First-principles data

- Pd$_2$Ag$_4$Sn [Cmmm]: r²SCAN+rVV10 magnetic moment 0.0 μB/atom
- Ga2Te3 [P42/n]: r²SCAN+rVV10 magnetic moment 0.0 μB/atom
- Mn$_4$Ir$_7$Ge$_6$ [Im$\bar{3}$m]: PBEsol magnetic moment 0.0 μB/atom
- NiSb$_{23}$O$_{33}$(OH)$_3$·H$_2$O [P1]: r2SCAN magnetic moment 0.0 μB/atom
- Rb$_6$BaBi$_4$Hf$_4$O$_{18}$ [P2/m]: PBEsol magnetic moment 0.0 μB/atom
- CuBe$_2$AlO$_4$ [P$\bar{3}$m1]: r2SCAN magnetic moment 0.0 μB/atom
- Sb(N$_3$)$_3$ [P$\bar{1}$]: r²SCAN+rVV10 magnetic moment 0.0 μB/atom
- TaNbSi$_4$ [Amm2]: r²SCAN+rVV10 magnetic moment 0.0 μB/atom
- Cd$_2$TiO$_4$ [Fd$\bar{3}$m]: r2SCAN magnetic moment 0.0 μB/atom
- CoNiGa$_2$ [Fm$\bar{3}$m]: r2SCAN magnetic moment 0.3 μB/atom
- Ge$_2$Ta$_2$O$_7$ [Cmc2$_1$]: r²SCAN+rVV10 magnetic moment 0.0 μB/atom
- CuGa$_2$AsTe$_2$ [I$\bar{4}$m2]: r²SCAN+rVV10 magnetic moment 0.0 μB/atom